Simulation summary

Within r2SCAN meta-GGA, Sr₅Ge₃H [#140] is found to have a shear modulus of 25 GPa and a Young's modulus (Y) of 61 GPa.
Within r2SCAN+rVV10, Ti₆NaB₁₀Sb₂ [#164] is found to have a shear modulus of 107 GPa and a Young's modulus (Y) of 261 GPa.
Within r2SCAN meta-GGA, YSmGe₂ [#63] is found to have a shear modulus of 53 GPa and a Young's modulus (Y) of 130 GPa.
Ga₂ZnHgAs₂Se₂ [#6] was studied in r2SCAN+rVV10, where its shear modulus equals 31 GPa and its Young's modulus (Y) equals 81 GPa.
Within r2SCAN meta-GGA, ordered Sr₀.₅Ca₀.₅O₂ [#13] is found to have a shear modulus of 47 GPa and a Young's modulus (Y) of 119 GPa.
Within r2SCAN+rVV10, TaTlK₃O₃F₃ [#107] is found to have a shear modulus of 24 GPa and a Young's modulus (Y) of 64 GPa.
Within r2SCAN meta-GGA, InTa₂C [#194] is found to have a shear modulus of 111 GPa and a Young's modulus (Y) of 278 GPa.
Within r2SCAN meta-GGA, YTm₂SiO₅N [#9] is found to have a shear modulus of 69 GPa and a Young's modulus (Y) of 180 GPa.